crystal & symmetry & system & functional & remark & highest zone-center phonon [cm-1] \\
\hline
ZrSn3S6Se2 & R-3m & - & PET-MAD-S 1.6 (machine-learned potential) & without LO-TO splitting & 329 \\
fluorite-type NiSi2 & - & (110) biaxial strain, ε = +1.5% & HISS & without LO-TO splitting & 352 \\